Within PBEsol, AlPtLa in Pnma (at the r2SCAN equilibrium geometry, lattice constants ordered b < a < c) is found to have a ballistic-limit conductance per cross-sectional area, current crossing the (111) plane of 0.277 ×10¹⁵ S/m².

Within PBEsol on HSE06 geometries, an oxygen-site vacancy next to an interstitial hydrogen atom (V_O–H_i) in α-Al2O3 in R-3c (charge 0, spin 1/2, about C1 symmetry, nucleus: Al with 1 H at 1.81 Å and 5 O at 1.85 to 2.04 Å, 3.6 Å from the atom with the most spin) (remark: this charge is never the stable one; the isotropic part lacks core polarization) is found to have a ²⁷Al isotropic hyperfine coupling constant of 46.1 MHz and an axial part b of the aluminum-27 hyperfine interaction (A∥ = A_iso + 2b) of 3.39 MHz.

Within harmonic transition-state theory on optB88-vdW//rev-vdW-DF2, scission of surface-bound CH3N(C)CHC into surface-bound CH3NC and CHC on the Al/Co termination of CoAl(110) (remark: the same calculation in rev-vdW-DF2 missed its lab check on barriers; a much lower path may exist) is found to have a log10 of the reverse rate coefficient in s⁻¹ per surface site at 300 °C, for unit coverages of the reacting species of 2.2.

Within harmonic transition-state theory on r²SCAN+rVV10//rev-vdW-DF2, SiH3N(C(CH3)(NCH3))(CH3)* → SiH2N(C(CH3)(NCH3))(CH3)* + H* on the Cu(111) surface (remark: the same calculation in rev-vdW-DF2 missed its lab check on barriers; it probably has a faster way to split) is found to have a log10 of the forward rate constant in s⁻¹ at 200 °C of 13.0, a log10 of the forward rate constant in s⁻¹ at 300 °C of 13.1, a log10 of the forward rate constant in s⁻¹ at 400 °C of 13.1, a log10 of the reverse rate coefficient in s⁻¹ per surface site at 300 °C, for unit coverages of the reacting species of 7.3 and a log10 γ at 300 °C, γ = reaction probability per gas-surface collision of 0.0.

Within r2SCAN, an O atom (neighbours Ga at 1.84 Å (which has 4 O), Ga at 1.96 Å (5 O), In at 2.11 Å (5 O); 2.43 Å from the defect) at an O vacancy (charge +2; the missing O was bonded to 1 In, 1 Ga and 1 Zn; nearest metals In at 2.5 Å, Zn at 2.7 Å, Ga at 2.8 Å, Zn at 3.0 Å and In at 3.1 Å) in low-density non-crystalline InGaZnO4 (mass density 5.24 g/cm³) (remark: not checked against measurements; a learned potential made the glass; without the cell's charged background, about 0.2 eV higher per unit of positive charge; with the core hole its sign may differ) is found to have an initial-state O 1s core-level binding energy shift relative to the O average in the defect-free film of 0.81 eV and an initial-state O 1s core-level binding energy shift relative to the same atom in the defect-free structure of 0.65 eV.

Within harmonic transition-state theory on rev-vdW-DF2, H atom transfer from adsorbed CHNH2 to the Al-terminated θ-CuAl2(001) surface, leaving CHNH* (remark: this method missed its lab check on barriers) is found to have a log10 of the forward rate constant in s⁻¹ at 200 °C of 1.0, a log10 of the forward rate constant in s⁻¹ at 300 °C of 3.2, a log10 of the forward rate constant in s⁻¹ at 400 °C of 4.7 and a log10 of the reverse rate coefficient in s⁻¹ per surface site at 300 °C, for unit coverages of the reacting species of 4.5.

Within r2SCAN, interstitial oxygen diffusion in Si-I (path: the lowest for long-range travel, charge 0) (remark: a doubtful electronic state; a loosely converged saddle) is found to have a diffusion barrier of 2.53 eV.

Within r²SCAN+rVV10, the reaction Si-N + H2 → Si-H + H-N of one molecule with one Si-N bond in amorphous SiOCN with 11% H (modelled as Si40O40N18C10H14) (at one 1.75 Å bond picked for a low product, with the attacked Si bonded to 2 O and 2 N, and the leaving N to 3 Si at angles of 125° and 126° to the bond, before the molecule comes) (remark: the glass is a bond-switching model) is found to have an atoms-in-molecules (AIM) charge on the Si undergoing attack of 3.18 e and a net atomic charge of the leaving N from Bader analysis of -2.29 e.

Within a mean-field microkinetic model on r²SCAN+rVV10//rev-vdW-DF2 (worse than guessing on published processes), thermal ALD of CoSi2 on Si-terminated CoSi2(111) from Co(iPr-dad)2, then Si2Cl6, then H2 (doses: 10 Pa for 2 s then 100 Pa for 10 s then 100 Pa for 10 s, with 5 s purges, iPr-dad: 1,4-diisopropyl-1,4-diazabutadiene) (remark: this model missed its lab check; growth from the precursor alone may be false; the model has no sink for the precursor's carbon, so any that stays limits growth; some by-products' volatility is assumed; no growth of CoSi2, with solid Si3N4 favoured; that may be false, as this functional puts deposition too far uphill) is found to have a net Co deposition per ALD cycle at 200 °C of 0.00 atoms/nm², a net Si deposition per ALD cycle at 200 °C of 0.00 atoms/nm², a net Co deposition per ALD cycle at 300 °C of 0.00 atoms/nm² and a net Si deposition per ALD cycle at 300 °C of 0.00 atoms/nm².

Within r2SCAN, a Zn atom (bonded to 4 O; 3.39 Å from the defect) at interstitial H (charge -1; as a hydroxyl; nearest metals Zn at 2.3 Å, Zn at 2.3 Å, In at 2.5 Å, Zn at 2.6 Å and Zn at 2.6 Å) in a-In-Zn-O (cation ratio In:Zn = 1:5) (remark: not checked against measurements; a learned potential made the glass; it may ionize in a larger cell; metals trap two of the electrons, and in HSE06 such forms are almost never as stable as charge +1; includes a lasting rearrangement of the glass; without the cell's charged background, about 0.2 eV higher per unit of positive charge; with the core hole its sign may differ) is found to have an initial-state Zn 1s core-level binding energy shift relative to the Zn average in the defect-free film of 0.30 eV and an initial-state Zn 1s core-level binding energy shift relative to the same atom in the defect-free structure of -0.02 eV.

Within rev-vdW-DF2//r²SCAN+rVV10, the etch step *ReCl3 + *Cl → ReCl4(g) (the Re is an adatom, and takes Cl from the terrace) on Re(0001) with 1.0 Cl per nm² on its terrace (1.05 nm² cell) (remark: not checked against measurements; the open-shell product is less sure) is found to have a ΔE_rxn including desorption of the products of 5.71 eV and an energy change on desorption of the gaseous product of 5.18 eV.

an antiparallel bilayer of ZrSe2 in AbC AcB stacking (under a vertical pressure of 8 GPa, sites lettered from the bottom, anions in capitals) was studied in optB86b-vdW (remark: not checked against measurements; sensitive to the choice of valence shells), where its van der Waals gap (distance between facing atomic planes) equals 2.533 Å.

the gas-phase bond fission of WF5(SH) yielding WF4(SH) + F was studied in PBE0-D3(BJ)//ωB97X-D3(BJ) (remark: not checked against measurements), where its energy required to break the bond at T = 0 K equals 4.10 eV.

Within r²SCAN+rVV10, the band of the symmetric C-H stretch of CH3 bonded to Si (2 modes per cell) at the reacting site after the step O-H* + SiMe3Cl → O-SiMe2Cl* + CH4 on a-SiO2 (4.1 OH/nm²) (lateral cell size 1.5 nm²) (remark: not checked against measurements; one small patch, and a learned potential made the glass; the product may have lower forms) is found to have an integrated IR absorption intensity per cell, polarised along the surface normal of 0.4 km/mol.

cubic ReO3 (r2SCAN lattice parameters and atomic positions) was studied in PBEsol, where its resistivity–mean free path product, constant-λ approximation equals 12.9 ×10⁻¹⁶ Ω m².

Within RPBE on rescaled rev-vdW-DF2 geometries, copper replacing one molybdenum atom 2.3 Å below the tetragonal MoSi2(110) surface terminated by molybdenum and silicon (remark: the same calculation in rev-vdW-DF2 missed its lab check on pure metals) is found to have a ΔE_sub (Cu from Cu(s), Mo to Mo(s)) of 2.94 eV and an E_segr from a like site at 4.6 Å depth to this site (negative if exothermic) of -0.17 eV.

Within rev-vdW-DF2, an ordered monolayer of the amine C18H39N (R-NH2 → RNH2*, R = octadecyl) on pristine Mo(110) (1-molecule cell, 3.58 molecules/nm²) is found to have a number of tail bonds in the gauche conformation of 0 per cell, a mean number of surface anchoring bonds of 1 per molecule and a N(molecule)–Mo(surface) bond length of 2.32 Å.

the H adatom on Cp-covered Rh(111) (1.9 Cp nm⁻²) (simulation cell of 1.57 nm² in the surface plane) was studied in r²SCAN+rVV10//rev-vdW-DF2 (remark: the same calculation in rev-vdW-DF2 missed its lab check on clean surfaces; the slab's lower magnetic state isn't used; the clean surface's cell may differ in width), where its adsorption energy difference from the bare surface (positive if weaker) equals 0.02 eV.

Within harmonic transition-state theory on rev-vdW-DF2, the loss of one H atom from adsorbed CH3NH2 to the Al/Ir-terminated IrAl(110) surface, leaving CH3NH* and H* (remark: this method missed its lab check on barriers) is found to have a log10 of the forward rate constant in s⁻¹ at 200 °C of 4.6, a log10 of the forward rate constant in s⁻¹ at 300 °C of 6.2, a log10 of the forward rate constant in s⁻¹ at 400 °C of 7.2, a log10 of the reverse rate coefficient in s⁻¹ per surface site at 300 °C, for unit coverages of the reacting species of 3.6 and a log10 γ at 300 °C, γ = reaction probability per gas-surface collision of -1.5.

The reaction Al* + 3 F* + 2 NMe3(g) → Al vacancy + AlF3(NMe3)2(g) at a top Al atom (originally bonded to 5 F) on α-AlF3(01-12), five-coordinated site (lateral cell area of 1.92 nm²) was studied in RPBE//r²SCAN+rVV10 (remark: not checked against measurements), where its net reaction energy per atom removed equals 1.35 eV.

an isolated neutral Ne–Sb atom pair (pair energy minus the sum of the isolated-atom energies, lowest state found) was studied in scalar-relativistic PBE0 (remark: not checked against measurements), where its two-body interaction energy at 1.8 Å separation equals 3.979 eV, its two-body interaction energy at 2 Å separation equals 2.468 eV, its two-body interaction energy at 2.2 Å separation equals 1.376 eV, its two-body interaction energy at 2.4 Å separation equals 0.758 eV, its two-body interaction energy at 2.6 Å separation equals 0.411 eV and its two-body interaction energy at 2.8 Å separation equals 0.218 eV.

The initial uptake of HfCl4 after the inhibitor trimethoxy(propyl)silane (100 Pa; a layer with a one-molecule gap in each cell wherever it stays) on TiN(111), with a full layer of O in the places of the next N, and H on one O in three versus amorphous SiO2 with 4.1 OH per nm² (precursor at 10 Pa) was studied in transition-state theory on rev-vdW-DF2//r²SCAN+rVV10 (no better than guessing on published processes) (remark: this method missed its lab check on sticking probabilities; first steps on ideal surfaces, not a film's selectivity; one patch of a glass that a learned potential made; the slab has a lower form; this approach missed its lab check on selectivity), where its orders of magnitude in uptake-rate ratio, oxidized TiN over SiO2, at 150 °C equals 0.1, its orders of magnitude in uptake-rate ratio, oxidized TiN over SiO2, at 250 °C equals 0.4 and its orders of magnitude in uptake-rate ratio, oxidized TiN over SiO2, at 350 °C equals 1.0.

Within ωB97M-V//ωB97X-D3(BJ), gaseous SbCl(NMe2) (name: chloro(dimethylamido)antimony) (remark: not checked against measurements) is found to have an EA (adiabatic) of 1.57 eV.

Within r²SCAN+rVV10, the (001) surface of polar orthorhombic (Pca21) Hf0.5Zr0.5O2 (polar axis c, with water at a chemical potential of -1.0 eV from a free molecule's energy at 0 K, lowest termination found, mean of both sides, with H⁺ taken off on the polarization's positive face and H⁺ added on its negative one) (remark: this method missed its lab check) is found to have a surface energy of 1.02 J/m².

Within B2GP-PLYP-D3(BJ)//ωB97X-D3(BJ), the gas-phase DEA reaction CHBr3 + e⁻ → CHBr2⁻ + Br (remark: not checked against measurements) is found to have a 0 K thermochemical limit for the reaction of 0.89 eV.

the gas-phase dissociative electron attachment e⁻ + BBr3(SMe2) → BBr2(SMe2)⁻ (as loosely held pieces) + Br was studied in r²SCAN-D4//ωB97X-D3(BJ) (remark: not checked against measurements; a ground state's spin is unsure), where its 0 K thermochemical limit for the reaction equals 3.25 eV.

the gas-phase silylation RuOF4 + SiH4 → RuO(SiH3)F3 + HF was studied in CCSD(T)//ωB97X-D3(BJ) (remark: not checked against measurements; a species has a lower, rearranged form), where its enthalpy of reaction at 298 K equals -116.6 kJ mol⁻¹.

Within B2GP-PLYP-D3(BJ)//ωB97X-D3(BJ), the gas-phase ion-pair formation e⁻ + SnMeBr3 → SnBr3⁻ + CH3⁺ + e⁻ (remark: not checked against measurements) is found to have a 0 K thermochemical limit for the reaction of 8.45 eV.

Within scalar-relativistic CCSD(T), an isolated neutral Ni–Y atom pair (pair energy minus the sum of the isolated-atom energies, lowest state found) (remark: not checked against measurements) is found to have a two-body interaction energy at 0.35 Å separation of 4791.8 eV, a two-body interaction energy at 0.4 Å separation of 3341.5 eV, a two-body interaction energy at 0.45 Å separation of 2391.5 eV, a two-body interaction energy at 0.5 Å separation of 1741.6 eV, a two-body interaction energy at 0.6 Å separation of 982.7 eV and a two-body interaction energy at 0.7 Å separation of 538.8 eV.

the reaction Ni(CH2CHCH2)(Cp)* + H* → Ni(Cp)* + CH3CHCH2* on Ni/Si-terminated NiSi(111) was studied in rev-vdW-DF2 (remark: this method missed its lab check; the barrier may be far too high, as the path may not begin at the reactant's lowest pose; only an estimate, as no saddle converged), where its ΔE‡ from the separately adsorbed reactants equals 1.36 eV.

Within HSE06, an interstitial phosphorus atom (P_i) in hexagonal BN (μi = μi(pure element) for every species) (remark: a lower state may be missing; not checked against measurements) is found to have a formation energy for EF in the middle of the band gap of 5.86 eV, a most stable charge state with the Fermi level at midgap of 0.00 e, a ΔEf(q = +3) with the Fermi energy at the VBM of 2.86 eV, a ΔEf(q = +2) with the Fermi energy at the VBM of 3.28 eV, a ΔEf(q = +1) with the Fermi energy at the VBM of 4.01 eV and a ΔEf(q = 0) with the Fermi energy at the VBM of 5.86 eV.

Within rev-vdW-DF2//r²SCAN+rVV10, the reaction Hf(CH3CN)* + 4 F* → Hf vacancy + HfF4(CH3CN)(g) at a top Hf atom (originally bonded to 6 F) on HfF4 (100) (lateral cell area of 1.52 nm²) (remark: not checked against measurements) is found to have an E_des(etch product) of 3.44 eV.